Calculated properties

r2SCAN on a learned potential's geometries gives an added sulfur atom in amorphous Ti35Si22N43 (mean over cells) (remark: a learned potential made the glass) a mean jump length along the easiest percolating path of 1.0 Å.